Simulation summary

## ScRh₃Zn₂ intermetallic (P-3m1, No. 164)
r²SCAN results
ρλ product along the least favorable axis: 11.1 ×10⁻¹⁶ Ω m²

## Na₂UTeO₇ (Ama2, No. 40)
r²SCAN results
elastic modulus c44: 64.9 GPa
elastic modulus c55: 40.1 GPa
elastic modulus c66: 53.8 GPa

## calcium cobalt nickel carbide (Ca₄Co₂NiC₅) (C2/m, No. 12)
r²SCAN results
nearest-neighbour spacing d(C–C): 1.30 Å
shortest Co–C distance: 1.81 Å
shortest Ni–C distance: 1.85 Å
shortest Ca–C distance: 2.55 Å

## Cr2C (Pbcn)
r²SCAN results
zz component of the Cr electric-field-gradient tensor in its principal axis system: -3.58 ×10²¹ V/m²
quadrupole asymmetry parameter for chromium: 0.82
magnitude of C_Q(Cr): 13.0 MHz
highest ν_NQR(Cr): 7.19 MHz
zz component of the C electric-field-gradient tensor in its principal axis system: 0.22 ×10²¹ V/m²
quadrupole asymmetry parameter for carbon: 0.88

## cesium copper fluoride (Cs₂Cu₃F₈) (C2/m, No. 12)
HSE results
largest absolute integrated magnetization in any Cu atomic sphere: 0.83 Bohr magnetons

## Bi₂Ge₂Se₅ (P-3m1, No. 164)
r²SCAN+rVV10 results
Bi 6s orbital occupancy per atom: 2.0
normalized first moment of the occupied Bi 6s projected density of states about the VBM: -10.71 eV
Bi 6p orbital occupancy per atom: 2.4
Ge 4s orbital occupancy per atom: 1.9
normalized first moment of the occupied Ge 4s projected density of states about the VBM: -6.94 eV
Ge 4p orbital occupancy per atom: 1.9

## scandium palladium germanide (ScPdGe) (P-62m, No. 189)
r²SCAN results
zz component of the Sc electric-field-gradient tensor in its principal axis system: 0.51 ×10²¹ V/m²
quadrupole asymmetry parameter for scandium: 1
magnitude of C_Q(Sc): 2.70 MHz
highest ν_NQR(Sc): 0.516 MHz

## lanthanum palladium zinc germanide (La₂Pd₄ZnGe₃) (P-4m2, No. 115)
r²SCAN results
remark: metallic, and in good metals electrons carry most of the heat
K/G: 4.08
v_l: 4.24 km/s
sound velocity v_T (shear mode): 1.82 km/s
average speed of sound: 2.06 km/s
T_Debye: 228 K
minimum phonon thermal conductivity: 0.61 W/m·K